Benchmark for Y5Rh4Ge10 (P4/mbm)

Band gap: calculated: r2SCAN meta-GGA 0.00 eV | lab: 0 eV (tP38 (Co4Sc5Si10 type), a metal, no gap)